First-principles data

When Cu(acac)2 adsorbed on Al/Cu-terminated θ-CuAl2(101) (acac: acetylacetonate) is calculated with rev-vdW-DF2 (remark: some starts fell apart, so it may be short-lived), the minimum Cu(ads)-Cu(surf) bond distance is 2.46 Å, the nearest surface Al distance from adsorbate Cu is 2.46 Å, the nearest surface Al distance from adsorbate O is 1.86 Å, the largest C-C bond length inside the adsorbate is 1.49 Å, the largest C-O bond length inside the adsorbate is 1.32 Å and the r(Cu–O) within the adsorbate is 2.14 Å.